hydroxylated monoclinic HfO2(-111), with 2.3 terminal OH and 2.3 bridging OH per nm², surface O atom (bonded to H and Hf, and to Cr of the adsorbate; accepting an H bond from O; 0.1 Å above the adsorbate-free surface's top heavy atom) beside the adsorbed product of the step Cr(CO)6 → Cr(CO)5* + CO, coverage 0.76 per nm² / r2SCAN ΔSCF on r2SCAN+rVV10 geometries (remark: its lab check passed, but had no case like this; the product may have lower forms) / core-level O 1s binding energy (from the vacuum level of the adsorbate-free surface, calibrated to one measured line) 536.49 eV / core-level O 1s binding-energy shift (relative to the substrate's own line) 1.28 eV / initial-state part of the O 1s shift (relative to the substrate's own line) 0.59 eV / final-state (screening) part of the O 1s shift (relative to the substrate's own line) 0.69 eV
amorphous In-Zn oxide (In:Zn = 1:5), Zn atom (bonded to 4 O at 1.89 to 2.09 Å), defect-free, quenched sample 5 / HSE06 on r2SCAN geometries (remark: such values missed their lab check; a learned potential made the glass) / quadrupole coupling C_Q of ⁶⁷Zn -22.7 MHz
AlSb [F-43m], Mo on Al's site, charge +1, 2 unpaired electrons, no free-carrier scattering, 1e20 defects/cm³ / PBEsol (partly with r2SCAN force constants) + T-matrix and Boltzmann transport (remark: the same calculation in r2SCAN missed its lab check on dopants that give free carriers; the defect's scattering is probably a little low; leaves out scattering by the defect's spin or reorientation) / reduction of the lattice thermal conductivity at 300 K 47 % / added thermal resistivity at 300 K 22 m K/kW
4H-carborundum [No. 186], Au substituting for Si (Au_Si), 4H polytype, charge -1, spin 1, on the hexagonal site of Si, about Cs symmetry, nucleus: C with 4 Si at 1.87 to 1.89 Å, 4.78 Å from the atom with the most spin, mean of 4 alike / r2SCAN on HSE06 geometries (remark: the ground state is unsure) / net spin on the atom (in its Voronoi cell) 0.041 electrons
Cl-covered Si0.5Ge0.5(100) surface (2×1, 1 Cl on each dimer atom), etch step (*Ge)GeCl3 + HCl(g) → *GeH + GeCl4(g) (HCl breaking the last Ge-Ge back bond; once the site has reacted with 2 Cl2), at the Ge that starts bonded to Cl at 2.17, Cl at 2.17, Cl at 2.18 and Ge at 2.57 Å, whose 2.57 Å bond breaks, 1.22 nm² cell / rev-vdW-DF2//r2SCAN+rVV10 (remark: r2SCAN+rVV10 missed its lab check on barriers; includes the strain of a crowded layer; may include the relief of strain in an etched pit; one random arrangement of the alloy) / reverse barrier (from the adsorbed products) 1.95 eV
amorphous In-Ga-Zn-O (In:Ga:Zn = 3:1:1), O atom (neighbours Ga at 1.80 Å (which has 4 O), Ga at 1.82 Å (3 O); 3.84 Å from the defect) at an O vacancy holding one H (charge -1; as H on metal; the missing O was bonded to 2 In, 1 Ga and 1 Zn; nearest metals Zn at 2.0 Å, Ga at 2.1 Å, In at 2.3 Å, In at 2.5 Å and In at 3.2 Å) / LAK on r2SCAN geometries (remark: such values missed their lab check; a learned potential made the glass; it may ionize in a larger cell; metals trap two of the electrons, and in HSE06 such forms are almost never as stable as charge +1) / quadrupole coupling C_Q of ¹⁷O 4.08 MHz / field-gradient asymmetry η 0.77
amorphous gallium-zinc oxide (1:5 Ga:Zn), O atom (bonded to 4 Zn; 2.73 Å from the defect) at interstitial H (charge +1; as a hydroxyl; nearest metals Zn at 2.3 Å, Zn at 2.3 Å, Zn at 2.4 Å, Zn at 2.6 Å and Zn at 2.9 Å) / DFT-r2SCAN (remark: such values missed their lab check; a learned potential made the glass; the sign means little, as η is near 1) / quadrupole coupling C_Q of ¹⁷O 2.21 MHz / field-gradient asymmetry η 0.98
amorphous SiC:H with a hydrogen content of 42 at.% (simulation cell Si40C44H60), reaction Si-CH3 + HBr → Si-Br + CH4 of one molecule with one Si-CH3 bond, at one 1.89 Å bond picked as typical, with the attacked Si bonded to 3 C and 1 Si, and the leaving C to 3 H and 1 Si at angles of 107°, 107° and 119° to the bond / r2SCAN+rVV10 (remark: this method missed its lab check on reaction energies; the glass is a bond-switching model) / free energy of reaction (each gas at 1 bar, with the by-product removed to the gas, 25 °C) -1.13 eV / free energy of reaction (each gas at 1 bar, with the by-product removed to the gas, 400 °C) -1.11 eV / free energy of reaction (each gas at 1 bar, with the by-product removed to the gas, 900 °C) -1.05 eV
bond-breaking step that turns adsorbed C2H2 into adsorbed CHC plus hydrogen adatom on Co/Si-terminated CoSi2(110) / RPBE//rev-vdW-DF2 / activation barrier from the adsorbed reactant 1.91 eV / energy of the transition state relative to the gas-phase reactant -0.10 eV
trigonal ditantalum carbide (Ta2C) [No. 164], Be diffusing interstitially / DFT-r2SCAN / Bader charge of Be (at the transition state) 0.91 e / magnetic moment of Be (at the transition state) 0 μB / relaxation volume (at the transition state) 9.5 Å³ / shortest Be-C distance (at the transition state) 1.73 Å / shortest Be-Ta distance (at the transition state) 2.08 Å
amorphous indium-zinc oxide (1:3 In:Zn), O atom (neighbours Zn at 1.91 Å (which has 4 O), Zn at 1.96 Å (4 O), In at 2.07 Å (4 O); 4.51 Å from the defect) at an O vacancy holding one H (charge 0; as H on metal; the missing O was bonded to 2 In and 2 Zn; nearest metals In at 2.0 Å, Zn at 2.1 Å, Zn at 2.3 Å, In at 2.6 Å and Zn at 2.7 Å) / DFT-r2SCAN (remark: a learned potential made the glass; it may ionize in a larger cell; this form is never the stable one in HSE06) / net s spin on the atom (in its PAW sphere) 0.006 electrons / net p spin on the atom (in its PAW sphere) 0.058 electrons
amorphous indium-zinc oxide (1:1 In:Zn), O atom (neighbours Zn at 2.11 Å (which has 4 O), In at 2.14 Å (6 O), In at 2.23 Å (5 O), In at 2.26 Å (5 O)), defect-free, quenched sample 7, 1 eV broadening, energy scale calibrated to ZnO's measured peak / r2SCAN with half a core hole (remark: not checked against measurements; a learned potential made the glass) / peak cross-section of the O K-edge absorption (1st of 3 peaks) 1.09 Mb / peak cross-section of the O K-edge absorption (2nd of 3 peaks) 0.84 Mb / peak cross-section of the O K-edge absorption (3rd of 3 peaks) 0.51 Mb
InGaZnO4 (space group R3m) with 1.56% Br substitution on the O sublattice (7.7×10²⁰ cm⁻³), crystal with Ga and Zn in separate layers, periodic array of neutral dopants, site beside 1 Ga and 3 Zn, at the undoped r2SCAN lattice, no spin-orbit coupling / DFT-r2SCAN (remark: not checked against measurements) / Fermi level above the conduction band edge (undoped host with as many electrons in jellium) 1.003 eV
F on O's site in amorphous In-Ga oxide (In:Ga = 2:1), mean over sites / HSE06 (relaxed in HSE06) (remark: a learned potential made the glass; not checked against measurements; a lower hop is often missed; one hop doesn't show how mobile it is; the sites that gave a value needn't be typical) / lowest single-hop barrier (charge +1, F moves to another place) 1.42 eV
Cu(111) with 9.1 nm⁻² of Cl added to the clean surface, one impact of a neutral 15 eV Ar atom, incident along the normal, aimed at a point 0.1 Å from the middle of the widest gap between the top atoms, on a line that passes 0.09 Å from Cu 0.5 Å below the top and 1.39 Å from Cu 2.5 Å below the top, slab at 0 K, depths below the host's highest atom, negative above it / r2SCAN molecular dynamics (remark: one trajectory, not a mean) / distance from the projectile to its nearest atom (at 1.3 fs) 3.74 Å / distance from the projectile to its nearest atom (at 8.9 fs) 3.36 Å / distance from the projectile to its nearest atom (at 16.6 fs) 2.71 Å / distance from the projectile to its nearest atom (at 24.3 fs) 2.06 Å / distance from the projectile to its nearest atom (at 34.9 fs) 1.49 Å / distance from the projectile to its nearest atom (at 60.2 fs) 3.02 Å
SiHCl3* → SiCl3* + H* on the Si-terminated tetragonal MoSi2(112) surface with 2.4 (CH3)3CN/nm² preadsorbed, 1.65 nm² cell / harmonic transition-state theory on optB88-vdW//rev-vdW-DF2 (remark: the same calculation in rev-vdW-DF2 missed its lab check on clean surfaces' barriers; the barrier may be too low, as DFT didn't follow the whole path; may be too fast, as any rise to the separated fragments isn't counted) / log10 of the forward rate constant in s⁻¹ (200 °C) 7.6 / log10 of the forward rate constant in s⁻¹ (300 °C) 8.5 / log10 of the forward rate constant in s⁻¹ (400 °C) 9.2 / log10 of the reaction probability per collision from the gas (300 °C, if the layer doesn't block it) -3.3